{"compound": "GaCu₄Fe₃", "space_group": "P4/mmm, No. 123", "method": "SevenNet-0 (machine-learned potential)", "lowest q = 0 optical phonon frequency ν_opt (minus sign if imaginary) [cm^-1]": 106.4}
{"compound": "MgSrSb", "space_group": "I4/mmm, No. 139", "system": "under 8 GPa pressure", "method": "SevenNet-0+D3(BJ) (machine-learned potential)", "lowest q = 0 optical phonon frequency ν_opt (minus sign if imaginary) [cm^-1]": 47.89}
{"compound": "PtSr₂Se", "space_group": "P4/mmm, No. 123", "method": "PBEsol", "lowest q = 0 optical phonon frequency ν_opt (minus sign if imaginary) [cm^-1]": 42.85}
{"compound": "AgPd₂Sc", "space_group": "P4/mmm, No. 123", "method": "PET-OMat-S (machine-learned potential)", "lowest q = 0 optical phonon frequency ν_opt (minus sign if imaginary) [cm^-1]": 118.2}